Relaxed structures from a DFT study of the etch step (*N)2(*NH)Si(NH2) + HF(g) → (*N)(*NH)SiF(NH2) + *NH (HF breaking the Si-N back bond (to *N), with a neighbouring group of the surface as the proton's relay) on amorphous Si3N4 with 4.3 NH2 and 4.3 NH per nm²

They can include metastable forms, forms that only their symmetry keeps from distorting, and reference structures, such as a clean host or a free molecule. Many lattices were held, and may come from another functional. Learned potentials proposed many of the starting structures, and made any amorphous part.

A slab (1 F, 29 H, 46 N and 31 Si atoms), relaxed in r2SCAN+rVV10 with the first 39 atoms held:
107
Lattice="10.7284 0 0 0.5929 10.8538 0 0 0 22.5" pbc="T T F"
H 2.188 4.547 6
H 5.754 2.33 6.18
H 10.494 4.261 6.169
H 3.997 7.335 6.398
H 6.981 8.052 6.418
H 3.483 2.948 6.589
H 6.258 10.457 6.727
H 5.228 4.859 6.786
Si 1.007 4.577 6.898
H 1.956 8.568 7.009
H 10.335 1.802 7.179
N 3.734 6.919 7.282
Si 5.192 1.868 7.478
N 3.711 2.662 7.536
N 8.811 6.255 7.483
H 2.967 10.382 7.474
N 5.474 0.144 7.553
H 8.732 0.884 7.606
H 11.187 8.916 7.608
N 0.959 6.191 7.706
Si 7.428 7.49 7.714
N 8.138 0.096 7.828
Si 4.791 5.75 7.882
Si 2.231 7.385 7.867
N 10.335 8.554 8.019
N 1.193 3.546 8.275
Si 10.277 6.88 8.401
N 3.258 10.443 8.433
Si 10.619 2.415 8.501
N 6.178 6.616 8.522
Si 6.697 0.455 8.707
N 6.376 2.136 8.839
Si 2.889 3.427 8.774
Si 9.291 9.658 8.783
Si 8.696 4.95 8.914
N 7.897 8.588 8.904
N 9.094 3.269 8.985
N 3.942 4.813 9.137
N 2.371 7.853 9.543
Si 2.282 0.805 9.621
N 0.555 1.147 9.561
Si 3.482 9.262 9.63
Si 7.486 3.04 9.838
N 9.806 5.96 9.783
N 7.279 4.751 9.905
N 3.09 2.28 10.021
N 4.981 8.647 9.989
Si 6.634 8.921 10.038
Si 6.406 6.209 10.218
N 7.113 10.533 10.336
N 9.656 10.533 10.297
Si 3.918 5.083 10.821
N 3.425 10.562 10.811
Si 10.54 0.258 10.877
Si 1.973 7.055 11.103
N 6.994 7.602 11.128
N 4.97 6.305 11.18
N 2.291 5.326 11.271
Si 10.012 5.76 11.449
N 7.787 2.49 11.478
Si 8.44 10.313 11.485
Si 4.719 7.946 11.611
N 0.976 9.68 11.596
Si 3.685 2.476 11.654
N 4.661 3.821 11.655
N 10.505 4.111 11.799
N 0.386 7.04 11.768
N 3.039 7.989 12.138
N 4.751 1.266 12.239
Si 9.451 2.752 12.192
N 10.488 1.354 12.254
N 8.991 8.852 12.322
Si 4.383 10.706 12.262
Si 1.431 4.255 12.38
Si 10.656 8.572 12.408
H 5.153 4.215 12.471
Si 6.463 1.735 12.576
N 2.229 2.716 12.602
N 8.75 6.046 12.556
Si 7.924 7.538 12.561
N 5.247 9.281 12.596
H 8.027 5.351 12.797
Si 2.156 9.363 12.825
N 7.394 0.341 12.866
Si 1.286 1.4 13.223
N 2.936 10.837 13.312
H 5.803 9.103 13.433
F 6.37 5.141 13.499
H 7.989 10.677 13.732
H 6.36 3.7 13.921
N 0.866 8.821 13.868
N 6.42 2.65 14.028
N 9.101 3.11 13.954
N 1.328 4.883 13.993
N 7.068 7.74 14.048
H 9.153 4.12 14.106
H 0.881 5.793 14.05
H 8.137 2.791 14.259
H 6.595 6.857 14.272
H 9.884 2.659 14.497
H 2.229 4.951 14.457
H 0.979 8.13 14.597
H 5.693 2.337 14.663
N 0.705 1.781 14.824
H 7.675 7.997 14.818
H 0.511 0.943 15.364
H 1.334 2.374 15.355

A slab (1 F, 29 H, 46 N and 31 Si atoms), relaxed in r2SCAN+rVV10 with the first 39 atoms held:
107
Lattice="10.7284 0 0 0.5929 10.8538 0 0 0 22.5" pbc="T T F"
H 2.188 4.547 6
H 5.754 2.33 6.18
H 10.494 4.261 6.169
H 3.997 7.335 6.398
H 6.981 8.052 6.418
H 3.483 2.948 6.589
H 6.258 10.457 6.727
H 5.228 4.859 6.786
Si 1.007 4.577 6.898
H 1.956 8.568 7.009
H 10.335 1.802 7.179
N 3.734 6.919 7.282
Si 5.192 1.868 7.478
N 3.711 2.662 7.536
N 8.811 6.255 7.483
H 2.967 10.382 7.474
N 5.474 0.144 7.553
H 8.732 0.884 7.606
H 11.187 8.916 7.608
N 0.959 6.191 7.706
Si 7.428 7.49 7.714
N 8.138 0.096 7.828
Si 4.791 5.75 7.882
Si 2.231 7.385 7.867
N 10.335 8.554 8.019
N 1.193 3.546 8.275
Si 10.277 6.88 8.401
N 3.258 10.443 8.433
Si 10.619 2.415 8.501
N 6.178 6.616 8.522
Si 6.697 0.455 8.707
N 6.376 2.136 8.839
Si 2.889 3.427 8.774
Si 9.291 9.658 8.783
Si 8.696 4.95 8.914
N 7.897 8.588 8.904
N 9.094 3.269 8.985
N 3.942 4.813 9.137
N 2.371 7.853 9.543
Si 2.248 0.791 9.619
N 0.531 1.13 9.563
Si 3.473 9.257 9.627
N 9.81 5.955 9.781
Si 7.546 2.989 9.867
N 7.287 4.734 9.931
N 3.069 2.253 10.019
N 4.965 8.621 10.002
Si 6.63 8.926 10.037
Si 6.42 6.187 10.207
N 7.059 10.548 10.346
N 9.625 10.523 10.318
Si 3.932 5.054 10.834
N 3.365 10.539 10.821
Si 10.518 0.243 10.889
Si 1.951 7.045 11.095
N 6.993 7.596 11.106
N 8.076 2.378 11.331
N 2.308 5.322 11.285
N 5.014 6.251 11.257
Si 10.032 5.737 11.438
Si 8.364 10.487 11.502
N 4.632 3.741 11.62
Si 4.687 7.913 11.607
N 0.936 9.646 11.601
Si 3.643 2.412 11.655
N 10.551 4.124 11.839
N 11.091 7.037 11.758
Si 9.507 2.716 12.1
N 3.006 7.96 12.151
N 10.532 1.316 12.28
N 8.93 8.913 12.344
Si 4.226 10.615 12.312
N 4.554 1.175 12.395
H 5.248 3.935 12.393
Si 1.459 4.25 12.408
Si 10.582 8.568 12.383
N 8.744 6.057 12.547
Si 7.909 7.565 12.52
N 2.215 2.692 12.624
N 5.179 9.232 12.62
H 8.087 5.288 12.658
Si 2.065 9.296 12.862
N 7.276 0.324 13.012
Si 1.267 1.374 13.26
H 5.782 9.127 13.429
N 2.833 10.752 13.379
Si 5.875 1.174 13.473
F 6.188 2.73 13.805
H 8.211 10.581 13.758
N 9.085 3.045 13.905
N 0.767 8.757 13.877
N 1.394 4.892 14.025
N 7.017 7.678 14.022
H 8.157 2.689 14.13
H 9.121 4.045 14.102
H 0.984 5.82 14.065
H 6.25 7.022 14.141
H 9.833 2.578 14.479
H 2.303 4.941 14.475
H 0.854 8.042 14.586
H 7.629 7.575 14.826
N 0.725 1.813 14.862
N 5.468 0.509 15
H 6.328 10.412 15.211
H 1.254 2.562 15.294
H 4.553 0.698 15.385
H 0.654 1.027 15.498

A slab (1 F, 29 H, 46 N and 31 Si atoms), relaxed in r2SCAN+rVV10 with the first 39 atoms held:
107
Lattice="10.7284 0 0 0.5929 10.8538 0 0 0 22.5" pbc="T T F"
H 2.188 4.547 6
H 5.754 2.33 6.18
H 10.494 4.261 6.169
H 3.997 7.335 6.398
H 6.981 8.052 6.418
H 3.483 2.948 6.589
H 6.258 10.457 6.727
H 5.228 4.859 6.786
Si 1.007 4.577 6.898
H 1.956 8.568 7.009
H 10.335 1.802 7.179
N 3.734 6.919 7.282
Si 5.192 1.868 7.478
N 3.711 2.662 7.536
N 8.811 6.255 7.483
H 2.967 10.382 7.474
N 5.474 0.144 7.553
H 8.732 0.884 7.606
H 11.187 8.916 7.608
N 0.959 6.191 7.706
Si 7.428 7.49 7.714
N 8.138 0.096 7.828
Si 4.791 5.75 7.882
Si 2.231 7.385 7.867
N 10.335 8.554 8.019
N 1.193 3.546 8.275
Si 10.277 6.88 8.401
N 3.258 10.443 8.433
Si 10.619 2.415 8.501
N 6.178 6.616 8.522
Si 6.697 0.455 8.707
N 6.376 2.136 8.839
Si 2.889 3.427 8.774
Si 9.291 9.658 8.783
Si 8.696 4.95 8.914
N 7.897 8.588 8.904
N 9.094 3.269 8.985
N 3.942 4.813 9.137
N 2.371 7.853 9.543
Si 2.248 0.791 9.619
N 0.531 1.129 9.561
Si 3.473 9.257 9.627
N 9.811 5.954 9.781
Si 7.547 2.99 9.867
N 7.287 4.734 9.93
N 3.071 2.252 10.017
N 4.964 8.62 10.002
Si 6.63 8.925 10.037
Si 6.421 6.187 10.207
N 7.059 10.547 10.346
N 9.625 10.523 10.319
Si 3.933 5.054 10.835
N 3.365 10.539 10.821
Si 10.518 0.244 10.89
Si 1.95 7.045 11.095
N 6.994 7.596 11.105
N 8.077 2.382 11.333
N 2.309 5.322 11.286
N 5.014 6.251 11.257
Si 10.031 5.737 11.439
Si 8.364 10.484 11.502
N 4.635 3.74 11.617
Si 4.684 7.912 11.607
N 0.936 9.646 11.6
Si 3.644 2.412 11.653
N 10.551 4.124 11.842
N 11.091 7.037 11.758
Si 9.508 2.716 12.101
N 3.005 7.96 12.151
N 10.535 1.317 12.28
N 8.93 8.913 12.343
Si 4.226 10.615 12.312
N 4.554 1.175 12.394
H 5.247 3.934 12.394
Si 1.461 4.249 12.407
Si 10.583 8.568 12.382
N 8.745 6.057 12.548
Si 7.91 7.564 12.521
N 2.216 2.692 12.619
N 5.179 9.231 12.62
H 8.091 5.287 12.666
Si 2.064 9.297 12.861
N 7.273 0.324 13.01
Si 1.27 1.376 13.261
H 5.785 9.124 13.425
N 2.834 10.752 13.379
Si 5.876 1.176 13.473
F 6.186 2.733 13.806
H 8.218 10.592 13.761
N 9.083 3.033 13.907
N 0.767 8.756 13.875
N 1.396 4.887 14.027
N 7.019 7.679 14.024
H 8.148 2.686 14.12
H 9.128 4.031 14.116
H 0.969 5.807 14.071
H 6.261 7.015 14.15
H 9.82 2.554 14.483
H 2.308 4.955 14.469
H 0.853 8.039 14.582
H 7.634 7.592 14.827
N 0.739 1.822 14.863
N 5.476 0.519 15.007
H 6.285 10.404 15.195
H 1.231 2.616 15.258
H 4.577 0.748 15.41
H 0.726 1.054 15.524

A slab (1 F, 29 H, 46 N and 31 Si atoms), relaxed in r2SCAN+rVV10 with the first 39 atoms held:
107
Lattice="10.7284 0 0 0.5929 10.8538 0 0 0 22.5" pbc="T T F"
H 2.188 4.547 6
H 5.754 2.33 6.18
H 10.494 4.261 6.169
H 3.997 7.335 6.398
H 6.981 8.052 6.418
H 3.483 2.948 6.589
H 6.258 10.457 6.727
H 5.228 4.859 6.786
Si 1.007 4.577 6.898
H 1.956 8.568 7.009
H 10.335 1.802 7.179
N 3.734 6.919 7.282
Si 5.192 1.868 7.478
N 3.711 2.662 7.536
N 8.811 6.255 7.483
H 2.967 10.382 7.474
N 5.474 0.144 7.553
H 8.732 0.884 7.606
H 11.187 8.916 7.608
N 0.959 6.191 7.706
Si 7.428 7.49 7.714
N 8.138 0.096 7.828
Si 4.791 5.75 7.882
Si 2.231 7.385 7.867
N 10.335 8.554 8.019
N 1.193 3.546 8.275
Si 10.277 6.88 8.401
N 3.258 10.443 8.433
Si 10.619 2.415 8.501
N 6.178 6.616 8.522
Si 6.697 0.455 8.707
N 6.376 2.136 8.839
Si 2.889 3.427 8.774
Si 9.291 9.658 8.783
Si 8.696 4.95 8.914
N 7.897 8.588 8.904
N 9.094 3.269 8.985
N 3.942 4.813 9.137
N 2.371 7.853 9.543
Si 2.235 0.788 9.623
N 0.518 1.138 9.573
Si 3.467 9.255 9.626
Si 7.534 3.028 9.791
N 9.801 5.951 9.78
N 7.26 4.732 9.874
N 3.077 2.244 10.009
N 4.954 8.611 10.007
Si 6.619 8.908 10.034
Si 6.423 6.191 10.211
N 7.043 10.535 10.341
N 9.599 10.562 10.332
Si 3.948 5.046 10.836
N 3.345 10.528 10.816
Si 10.497 0.278 10.928
Si 1.956 7.044 11.09
N 7.023 7.582 11.086
N 8.095 2.521 11.335
N 2.332 5.328 11.292
N 5.02 6.249 11.263
Si 10.037 5.742 11.442
Si 8.339 10.402 11.507
N 4.669 3.719 11.603
Si 4.659 7.906 11.611
N 0.901 9.665 11.616
Si 3.645 2.402 11.652
N 11.096 7.051 11.718
N 10.596 4.147 11.83
H 7.345 2.473 12.015
N 2.988 7.966 12.155
N 10.526 1.357 12.313
Si 9.55 2.814 12.275
N 8.9 8.898 12.349
Si 4.195 10.592 12.311
N 4.533 1.143 12.384
Si 1.49 4.257 12.412
Si 10.561 8.555 12.378
H 5.154 3.957 12.459
N 8.741 6.05 12.516
Si 7.893 7.519 12.534
N 2.232 2.697 12.611
N 5.191 9.224 12.601
N 7.257 0.385 12.944
Si 2.031 9.297 12.871
H 8.553 5.301 13.184
Si 1.285 1.397 13.312
N 2.815 10.738 13.377
Si 5.809 1.094 13.505
H 5.658 9.056 13.485
H 7.837 0.073 13.719
N 8.935 3.302 13.817
F 6.075 2.65 13.867
N 0.737 8.731 13.873
N 1.42 4.887 14.033
N 7.003 7.624 14.033
H 1.012 5.814 14.095
H 6.368 6.851 14.211
H 8.195 2.772 14.255
H 9.658 3.509 14.496
H 2.309 4.899 14.52
H 0.824 8.019 14.585
H 7.623 7.691 14.834
N 0.989 1.861 14.925
N 5.449 0.354 14.993
H 0.966 2.851 15.132
H 6.326 10.255 15.163
H 4.581 0.563 15.467
H 0.382 1.32 15.521

A slab (1 F, 29 H, 46 N and 31 Si atoms), relaxed in r2SCAN+rVV10 with the first 39 atoms held:
107
Lattice="10.7284 0 0 0.5929 10.8538 0 0 0 22.5" pbc="T T F"
H 2.188 4.547 6
H 5.754 2.33 6.18
H 10.494 4.261 6.169
H 3.997 7.335 6.398
H 6.981 8.052 6.418
H 3.483 2.948 6.589
H 6.258 10.457 6.727
H 5.228 4.859 6.786
Si 1.007 4.577 6.898
H 1.956 8.568 7.009
H 10.335 1.802 7.179
N 3.734 6.919 7.282
Si 5.192 1.868 7.478
N 3.711 2.662 7.536
N 8.811 6.255 7.483
H 2.967 10.382 7.474
N 5.474 0.144 7.553
H 8.732 0.884 7.606
H 11.187 8.916 7.608
N 0.959 6.191 7.706
Si 7.428 7.49 7.714
N 8.138 0.096 7.828
Si 4.791 5.75 7.882
Si 2.231 7.385 7.867
N 10.335 8.554 8.019
N 1.193 3.546 8.275
Si 10.277 6.88 8.401
N 3.258 10.443 8.433
Si 10.619 2.415 8.501
N 6.178 6.616 8.522
Si 6.697 0.455 8.707
N 6.376 2.136 8.839
Si 2.889 3.427 8.774
Si 9.291 9.658 8.783
Si 8.696 4.95 8.914
N 7.897 8.588 8.904
N 9.094 3.269 8.985
N 3.942 4.813 9.137
N 2.371 7.853 9.543
Si 2.262 0.793 9.619
N 0.541 1.141 9.565
Si 3.492 9.258 9.628
Si 7.489 3.035 9.837
N 9.794 5.965 9.786
N 7.271 4.744 9.883
N 3.074 2.267 10
N 4.984 8.618 10.002
Si 6.643 8.914 10.045
Si 6.427 6.202 10.216
N 7.103 10.53 10.347
N 9.644 10.52 10.308
Si 3.929 5.093 10.826
N 3.428 10.553 10.805
Si 10.52 0.265 10.894
Si 1.971 7.067 11.099
N 7.054 7.581 11.101
N 5.018 6.282 11.25
N 2.306 5.343 11.28
Si 10.043 5.744 11.438
N 7.771 2.493 11.467
Si 8.426 10.316 11.511
Si 3.647 2.452 11.622
N 4.643 3.793 11.626
Si 4.704 7.941 11.624
N 0.976 9.686 11.603
N 0.389 7.049 11.746
N 10.531 4.107 11.801
N 3.036 7.988 12.147
N 4.737 1.265 12.197
Si 9.428 2.772 12.233
N 10.461 1.357 12.269
Si 4.378 10.704 12.257
Si 1.455 4.264 12.394
Si 10.655 8.572 12.41
N 8.987 8.858 12.351
Si 6.438 1.738 12.549
H 5.065 4.071 12.507
N 8.71 5.998 12.502
Si 7.943 7.517 12.545
N 2.219 2.698 12.587
N 5.253 9.275 12.591
Si 2.147 9.37 12.841
N 7.311 0.318 12.878
Si 1.258 1.399 13.236
N 2.943 10.84 13.31
H 8.937 5.624 13.417
H 5.824 9.155 13.418
H 7.73 0.15 13.786
N 8.98 3.094 13.919
N 1.422 5.02 13.948
N 0.866 8.803 13.864
N 6.172 2.736 13.953
H 8.195 3.738 13.972
H 1.856 5.929 14.031
N 7.132 7.659 14.055
H 5.217 2.626 14.277
H 9.781 3.488 14.414
H 6.639 6.878 14.463
H 0.948 8.135 14.617
H 8.707 1.954 14.747
H 6.776 2.525 14.739
H 1.623 4.439 14.749
N 0.737 1.842 14.813
H 7.549 8.244 14.765
H 10.66 1.33 15.167
F 8.515 1.164 15.396
H 1.47 1.797 15.512

A slab (1 F, 29 H, 46 N and 31 Si atoms), relaxed in r2SCAN+rVV10 with the first 39 atoms held:
107
Lattice="10.7284 0 0 0.5929 10.8538 0 0 0 22.5" pbc="T T F"
H 2.188 4.547 6
H 5.754 2.33 6.18
H 10.494 4.261 6.169
H 3.997 7.335 6.398
H 6.981 8.052 6.418
H 3.483 2.948 6.589
H 6.258 10.457 6.727
H 5.228 4.859 6.786
Si 1.007 4.577 6.898
H 1.956 8.568 7.009
H 10.335 1.802 7.179
N 3.734 6.919 7.282
Si 5.192 1.868 7.478
N 3.711 2.662 7.536
N 8.811 6.255 7.483
H 2.967 10.382 7.474
N 5.474 0.144 7.553
H 8.732 0.884 7.606
H 11.187 8.916 7.608
N 0.959 6.191 7.706
Si 7.428 7.49 7.714
N 8.138 0.096 7.828
Si 4.791 5.75 7.882
Si 2.231 7.385 7.867
N 10.335 8.554 8.019
N 1.193 3.546 8.275
Si 10.277 6.88 8.401
N 3.258 10.443 8.433
Si 10.619 2.415 8.501
N 6.178 6.616 8.522
Si 6.697 0.455 8.707
N 6.376 2.136 8.839
Si 2.889 3.427 8.774
Si 9.291 9.658 8.783
Si 8.696 4.95 8.914
N 7.897 8.588 8.904
N 9.094 3.269 8.985
N 3.942 4.813 9.137
N 2.371 7.853 9.543
Si 2.262 0.793 9.619
N 0.54 1.141 9.567
Si 3.489 9.259 9.629
Si 7.489 3.036 9.838
N 9.798 5.963 9.787
N 7.271 4.744 9.882
N 3.077 2.265 9.997
N 4.982 8.619 10
Si 6.639 8.915 10.042
Si 6.425 6.203 10.217
N 7.102 10.53 10.346
N 9.643 10.518 10.309
Si 3.925 5.096 10.825
N 3.425 10.554 10.806
Si 10.519 0.263 10.895
Si 1.969 7.066 11.101
N 7.049 7.585 11.1
N 5.016 6.283 11.249
N 2.298 5.342 11.267
Si 10.042 5.742 11.441
N 7.77 2.492 11.468
Si 8.423 10.315 11.51
Si 3.648 2.451 11.619
N 4.639 3.796 11.63
Si 4.7 7.942 11.623
N 0.972 9.682 11.602
N 10.531 4.112 11.826
N 0.389 7.045 11.763
N 3.033 7.993 12.141
N 4.737 1.265 12.193
Si 9.426 2.769 12.238
N 10.459 1.355 12.27
Si 4.376 10.705 12.257
Si 1.471 4.264 12.398
Si 10.651 8.574 12.416
N 8.983 8.856 12.354
H 5.033 4.086 12.52
N 8.702 5.998 12.492
Si 7.936 7.516 12.544
Si 6.435 1.737 12.55
N 2.218 2.692 12.577
N 5.248 9.275 12.592
Si 2.148 9.373 12.839
N 7.309 0.317 12.877
Si 1.258 1.401 13.233
N 2.94 10.842 13.311
H 8.86 5.565 13.393
H 5.834 9.161 13.409
H 7.723 0.139 13.785
N 8.967 3.071 13.925
N 1.605 4.991 13.944
N 0.864 8.819 13.867
N 6.179 2.729 13.961
H 8.165 3.693 13.996
H 1.448 5.981 14.057
N 7.123 7.654 14.052
H 5.213 2.671 14.265
H 9.761 3.456 14.435
H 6.587 6.893 14.442
H 8.704 1.915 14.747
H 0.941 8.204 14.664
N 0.74 1.858 14.811
H 6.752 2.471 14.757
H 1.396 4.454 14.773
H 7.541 8.225 14.772
H 10.681 1.326 15.178
F 8.521 1.126 15.396
H 1.484 1.832 15.5

A slab (1 F, 29 H, 46 N and 31 Si atoms), relaxed in r2SCAN+rVV10 with the first 39 atoms held:
107
Lattice="10.7284 0 0 0.5929 10.8538 0 0 0 22.5" pbc="T T F"
H 2.188 4.547 6
H 5.754 2.33 6.18
H 10.494 4.261 6.169
H 3.997 7.335 6.398
H 6.981 8.052 6.418
H 3.483 2.948 6.589
H 6.258 10.457 6.727
H 5.228 4.859 6.786
Si 1.007 4.577 6.898
H 1.956 8.568 7.009
H 10.335 1.802 7.179
N 3.734 6.919 7.282
Si 5.192 1.868 7.478
N 3.711 2.662 7.536
N 8.811 6.255 7.483
H 2.967 10.382 7.474
N 5.474 0.144 7.553
H 8.732 0.884 7.606
H 11.187 8.916 7.608
N 0.959 6.191 7.706
Si 7.428 7.49 7.714
N 8.138 0.096 7.828
Si 4.791 5.75 7.882
Si 2.231 7.385 7.867
N 10.335 8.554 8.019
N 1.193 3.546 8.275
Si 10.277 6.88 8.401
N 3.258 10.443 8.433
Si 10.619 2.415 8.501
N 6.178 6.616 8.522
Si 6.697 0.455 8.707
N 6.376 2.136 8.839
Si 2.889 3.427 8.774
Si 9.291 9.658 8.783
Si 8.696 4.95 8.914
N 7.897 8.588 8.904
N 9.094 3.269 8.985
N 3.942 4.813 9.137
N 2.371 7.853 9.543
Si 2.262 0.8 9.611
N 0.544 1.14 9.553
Si 3.478 9.265 9.639
Si 7.5 3.026 9.845
N 9.798 5.965 9.786
N 7.284 4.746 9.915
N 3.089 2.258 9.987
N 4.981 8.653 10.042
Si 6.644 8.913 10.038
Si 6.408 6.199 10.21
N 7.104 10.527 10.345
N 9.652 10.534 10.305
Si 3.911 5.087 10.828
N 3.413 10.568 10.81
Si 10.538 0.269 10.895
Si 1.956 7.058 11.117
N 7.033 7.578 11.087
N 4.998 6.283 11.231
N 2.287 5.332 11.287
Si 10.039 5.75 11.441
N 7.796 2.46 11.463
Si 8.434 10.348 11.499
Si 3.66 2.441 11.614
N 4.638 3.788 11.599
Si 4.694 7.932 11.635
N 0.969 9.671 11.593
N 10.499 4.122 11.82
N 11.094 7.052 11.772
N 4.747 1.255 12.228
N 3.028 7.982 12.157
N 10.511 1.35 12.265
Si 9.453 2.744 12.298
N 8.953 8.861 12.335
Si 4.372 10.701 12.255
Si 1.431 4.228 12.395
Si 10.63 8.588 12.421
H 5.098 4.009 12.481
Si 7.878 7.549 12.548
Si 6.46 1.768 12.555
N 2.224 2.683 12.554
N 8.752 6.049 12.591
N 5.262 9.255 12.654
H 8.15 5.243 12.765
Si 2.127 9.356 12.846
N 7.408 0.39 12.893
Si 1.295 1.383 13.271
N 2.954 10.8 13.331
H 5.14 9.057 13.644
H 7.931 10.688 13.733
N 6.211 2.881 13.829
N 9.06 3.127 13.942
N 0.84 8.818 13.867
N 1.358 4.762 14.028
H 9.411 6.159 13.98
N 7.006 7.474 14.03
H 7.046 3.276 14.252
H 0.815 5.577 14.291
H 9.714 3.787 14.352
H 9.026 2.311 14.546
H 5.461 2.701 14.481
H 2.226 4.739 14.548
H 6.749 8.346 14.467
H 0.883 8.151 14.624
H 7.464 6.9 14.73
N 0.873 1.667 14.903
F 9.777 6.309 14.902
H 0.798 2.634 15.192
H 1.406 1.13 15.572

A slab (1 F, 29 H, 46 N and 31 Si atoms), relaxed in r2SCAN+rVV10 with the first 39 atoms held:
107
Lattice="10.7284 0 0 0.5929 10.8538 0 0 0 22.5" pbc="T T F"
H 2.188 4.547 6
H 5.754 2.33 6.18
H 10.494 4.261 6.169
H 3.997 7.335 6.398
H 6.981 8.052 6.418
H 3.483 2.948 6.589
H 6.258 10.457 6.727
H 5.228 4.859 6.786
Si 1.007 4.577 6.898
H 1.956 8.568 7.009
H 10.335 1.802 7.179
N 3.734 6.919 7.282
Si 5.192 1.868 7.478
N 3.711 2.662 7.536
N 8.811 6.255 7.483
H 2.967 10.382 7.474
N 5.474 0.144 7.553
H 8.732 0.884 7.606
H 11.187 8.916 7.608
N 0.959 6.191 7.706
Si 7.428 7.49 7.714
N 8.138 0.096 7.828
Si 4.791 5.75 7.882
Si 2.231 7.385 7.867
N 10.335 8.554 8.019
N 1.193 3.546 8.275
Si 10.277 6.88 8.401
N 3.258 10.443 8.433
Si 10.619 2.415 8.501
N 6.178 6.616 8.522
Si 6.697 0.455 8.707
N 6.376 2.136 8.839
Si 2.889 3.427 8.774
Si 9.291 9.658 8.783
Si 8.696 4.95 8.914
N 7.897 8.588 8.904
N 9.094 3.269 8.985
N 3.942 4.813 9.137
N 2.371 7.853 9.543
Si 2.265 0.797 9.61
N 0.544 1.137 9.551
Si 3.48 9.261 9.634
Si 7.494 3.037 9.835
N 9.806 5.952 9.789
N 7.27 4.743 9.884
N 3.077 2.262 9.997
N 4.978 8.645 10.018
Si 6.638 8.919 10.036
Si 6.423 6.205 10.22
N 7.099 10.535 10.338
N 9.643 10.543 10.307
Si 3.917 5.094 10.822
N 3.415 10.564 10.808
Si 10.538 0.256 10.881
Si 1.959 7.064 11.112
N 7.018 7.602 11.096
N 5.004 6.282 11.235
N 2.293 5.335 11.29
N 7.798 2.487 11.472
Si 9.999 5.759 11.463
Si 8.42 10.35 11.5
Si 3.66 2.453 11.615
N 4.649 3.791 11.589
Si 4.72 7.938 11.627
N 0.962 9.667 11.589
N 11.097 7.053 11.757
N 10.488 4.122 11.884
N 4.735 1.265 12.232
Si 9.447 2.733 12.236
N 3.039 7.987 12.15
N 10.519 1.349 12.25
N 8.94 8.882 12.348
Si 4.374 10.701 12.255
Si 1.433 4.261 12.41
Si 10.616 8.579 12.411
H 5.096 4.032 12.47
N 8.685 6.038 12.495
Si 6.435 1.793 12.559
N 2.237 2.718 12.583
Si 7.89 7.528 12.56
N 5.277 9.28 12.609
Si 2.132 9.356 12.827
N 7.392 0.413 12.89
Si 1.31 1.4 13.229
H 8.534 5.474 13.342
N 2.939 10.817 13.313
H 5.46 9.062 13.583
H 7.821 10.671 13.691
N 6.187 2.838 13.875
N 0.84 8.824 13.864
N 9.081 2.854 14.003
N 1.361 4.874 14.025
N 7.026 7.521 14.048
H 6.739 3.639 14.202
H 0.677 5.603 14.193
H 8.45 2.093 14.26
H 5.328 2.729 14.393
H 8.625 3.774 14.387
H 2.248 5.173 14.417
H 9.984 2.639 14.495
H 7.128 6.625 14.535
H 0.935 8.144 14.605
H 7.233 8.268 14.698
N 0.824 1.83 14.838
F 7.842 4.87 14.794
H 1.375 2.572 15.252
H 0.733 1.052 15.48

A slab (1 F, 29 H, 46 N and 31 Si atoms), relaxed in r2SCAN+rVV10 with the first 39 atoms held:
107
Lattice="10.7284 0 0 0.5929 10.8538 0 0 0 22.5" pbc="T T F"
H 2.188 4.547 6
H 5.754 2.33 6.18
H 10.494 4.261 6.169
H 3.997 7.335 6.398
H 6.981 8.052 6.418
H 3.483 2.948 6.589
H 6.258 10.457 6.727
H 5.228 4.859 6.786
Si 1.007 4.577 6.898
H 1.956 8.568 7.009
H 10.335 1.802 7.179
N 3.734 6.919 7.282
Si 5.192 1.868 7.478
N 3.711 2.662 7.536
N 8.811 6.255 7.483
H 2.967 10.382 7.474
N 5.474 0.144 7.553
H 8.732 0.884 7.606
H 11.187 8.916 7.608
N 0.959 6.191 7.706
Si 7.428 7.49 7.714
N 8.138 0.096 7.828
Si 4.791 5.75 7.882
Si 2.231 7.385 7.867
N 10.335 8.554 8.019
N 1.193 3.546 8.275
Si 10.277 6.88 8.401
N 3.258 10.443 8.433
Si 10.619 2.415 8.501
N 6.178 6.616 8.522
Si 6.697 0.455 8.707
N 6.376 2.136 8.839
Si 2.889 3.427 8.774
Si 9.291 9.658 8.783
Si 8.696 4.95 8.914
N 7.897 8.588 8.904
N 9.094 3.269 8.985
N 3.942 4.813 9.137
N 2.371 7.853 9.543
Si 2.234 0.79 9.616
N 0.518 1.131 9.56
Si 3.465 9.257 9.635
Si 7.533 3.031 9.793
N 9.796 5.955 9.781
N 7.258 4.734 9.871
N 3.07 2.243 10.009
Si 6.627 8.906 10.038
N 4.957 8.636 10.052
Si 6.419 6.193 10.212
N 7.047 10.537 10.342
N 9.601 10.569 10.324
Si 3.948 5.041 10.84
N 3.332 10.536 10.818
Si 10.507 0.26 10.911
Si 1.955 7.038 11.095
N 7.024 7.58 11.083
N 2.328 5.321 11.294
N 5.015 6.248 11.252
N 8.095 2.557 11.354
Si 10.028 5.742 11.442
Si 8.344 10.406 11.505
N 4.656 3.711 11.599
Si 4.671 7.896 11.64
N 0.904 9.648 11.605
Si 3.636 2.397 11.653
N 11.091 7.044 11.725
N 10.585 4.149 11.822
H 7.346 2.587 12.039
N 2.989 7.954 12.166
N 10.539 1.342 12.287
Si 9.577 2.792 12.259
N 8.893 8.896 12.324
Si 4.196 10.589 12.301
N 4.531 1.139 12.388
H 5.214 3.892 12.428
Si 1.484 4.251 12.413
Si 10.552 8.553 12.376
N 8.729 6.047 12.525
Si 7.875 7.524 12.548
N 2.216 2.685 12.616
N 5.199 9.217 12.656
N 7.282 0.397 12.939
Si 2.026 9.284 12.872
H 8.457 5.296 13.148
Si 1.274 1.362 13.307
N 2.824 10.72 13.381
Si 5.838 1.139 13.484
H 7.807 0.016 13.722
H 5.204 9.019 13.651
N 9.079 3.139 13.902
N 0.726 8.736 13.866
N 6.142 2.718 14.039
N 1.388 4.878 14.034
N 7.006 7.504 14.039
H 1.064 5.839 14.081
H 7.102 3.031 14.197
H 9.714 3.811 14.326
H 9.121 2.312 14.492
H 6.912 8.386 14.526
H 2.25 4.812 14.563
H 0.781 8.068 14.62
F 5.365 0.24 14.742
H 5.483 3.161 14.665
H 7.306 6.798 14.699
N 0.849 1.677 14.94
H 0.831 2.647 15.231
H 1.356 1.116 15.611
